formula  space group  system  functional  remark  result
low-density non-crystalline InGaZnO4 (mass density 4.75 g/cm³)  -  Ga atom (bonded to 4 O at 1.82 to 2.02 Å), quenched structure 2, no defects  r2SCAN  such values missed their lab check; a learned potential made the glass  nuclear quadrupole coupling constant C_Q of ⁷¹Ga 27.5 MHz; asymmetry parameter of the nuclear quadrupole interaction 0.38
the aqueous cleavage of the Si-H bond of SiH(SiH3)2-H (a cluster model of silicon) by F⁻  -  4 further explicit waters, etchant at 1 mol/L, associative path  PBE0-D3(BJ)/SMD//B3LYP-D4  this method missed its lab check  Δ‡G at 25 °C (greatest increase from the reactants or any preceding local minimum) 105.2 kJ mol⁻¹; log10 of the Eyring rate constant per bond (s⁻¹) at 25 °C and 1 M etchant -5.6
4H-SiC  P6_3mc  arsenic incorporated on the silicon sublattice complexed with nitrogen incorporated on the carbon sublattice (AsSi–NC), 4H polytype, charge +1, spin 1/2, on the hexagonal site of C and the quasi-cubic site of Si, about Cs symmetry, nucleus: Si with 4 C at 1.88 Å, 3.03 Å from the atom with the most spin  r2SCAN on HSE06 geometries  -  Voronoi atomic spin population ρ 0.020 electrons
ZrO2 (Pca2₁) doped with Ge at 6.25% of the cation sublattice  -  (001) epitaxial film, biaxial strain of +2%, alloy modelled by one Zr30Ge2O64 SQS, spatially uniform switching via a tetragonal structure  PBEsol  not checked against measurements  polarization reversal barrier 10.9 meV per formula unit; energy of the polarization-reversed state with respect to the starting state, for a fixed dopant arrangement 8.3 meV per formula unit; c-axis spontaneous polarization, half the polarization change on switching 36.6 μC/cm2
TiSi2  Cmcm  off-stoichiometric, +0.2 at.% Si  PBEsol + dilute-defect thermodynamics  the same calculation in r2SCAN missed its lab check on diffusion in compounds  effective activation energy of Si vacancy diffusion along the c axis at 300 °C (formation + migration) 1.85 eV; apparent activation energy for diffusion parallel to c by the Si interstitial mechanism at 300 °C, formation and migration energies combined 4.77 eV
amorphous In-Zn oxide (In:Zn = 1:5)  -  O atom (of a hydroxyl; neighbours Zn at 1.99 Å (which has 4 O), Zn at 2.04 Å (4 O), Zn at 2.10 Å (5 O); H at 0.966 Å; 0.97 Å from the defect) at interstitial H (charge +1; as a hydroxyl; nearest metals Zn at 2.3 Å, Zn at 2.4 Å, Zn at 2.4 Å, Zn at 2.5 Å and Zn at 2.9 Å)  LAK ΔSCF on r2SCAN geometries  a learned potential made the glass; includes a lasting rearrangement of the glass; without the cell's charged background, about 0.2 eV higher per unit of positive charge  ΔE_B(O 1s) with respect to the pristine-film O average 1.85 eV
perovskite-type SrHfO3  -  orthorhombic Pnma, fully relaxed, pseudocubic setting with a ≤ b ≤ c  r2SCAN+rVV10  -  lattice parameter a 4.071 Å; b-axis length 4.078 Å; unit cell parameter c 4.078 Å; V_cell/Z 67.69 Å^3
interstitial H in amorphous In-Ga-Zn oxide (In:Ga:Zn = 3:1:2)  -  168-atom sample no. 1  r2SCAN  a learned potential made the glass; not checked against measurements; the RPA puts such levels lower in energy  (+1/-1) transition level below the conduction band minimum (most stable site for each charge state, hydride only for charge -1) -1.33 eV; energy separation E_C − E_T for the +1/-1 transition between the lowest-energy sites of the two charge states -1.21 eV
a-Al2O3 slab with 7.2 surface OH per nm²  -  reaction [C5H7O2]* + WCl5 → Cl* + [C5H7O2]WCl4* at a full inhibitor layer of acetylacetone (enol) (bound by Hacac + OH* → C5H7O2* + H2O; 3.6 per nm²), less one molecule per cell,, slab cell with a surface area of 1.11 nm²  rev-vdW-DF2//r2SCAN+rVV10  not checked against measurements; a surface atom is drawn up, over an unknown barrier; from a constrained structure, not a true saddle; one patch of a glass that a learned potential made; the slab has a lower form  ΔE‡ relative to the separated reactants -0.59 eV; activation barrier relative to the adsorbed state 0.35 eV
amorphous In-Ga oxide (In:Ga = 1:1)  -  O atom (bonded to 3 In and 1 Ga; 3.38 Å from the defect) at interstitial H (charge -1; as H on metal; nearest metals Ga at 1.7 Å, In at 2.0 Å, In at 2.7 Å, Ga at 3.0 Å and In at 3.6 Å)  r2SCAN  such values missed their lab check; a learned potential made the glass; usually not the lowest form at this charge  ¹⁷O quadrupole coupling constant (C_Q) -1.01 MHz; asymmetry parameter of the nuclear quadrupole interaction 0.70
BBB* → B2* + B* on Rh(211)  -  -  harmonic transition-state theory on r2SCAN+rVV10//rev-vdW-DF2  the same calculation in rev-vdW-DF2 missed its lab check on barriers; the surface itself rearranges; the saddle has no imaginary mode on a rigid slab; the slab's lower magnetic state isn't used  log10 of the forward rate constant in s⁻¹ at 200 °C 10.8; log10 of the forward rate constant in s⁻¹ at 300 °C 11.2; log10 of the forward rate constant in s⁻¹ at 400 °C 11.4
(2,4-dimethylpentadienyl)(ethylcyclopentadienyl)ruthenium adsorbed on Si0.5Ge0.5(100)-(2×1), with one H on each dimer atom  -  molecular adsorbate, areal density 0.82 nm⁻²  rev-vdW-DF2//r2SCAN+rVV10  not checked against measurements; one random arrangement of the alloy  adsorption energy, defined as E(adsorbate/surface) − E(surface) − E(free adsorbate) -0.56 eV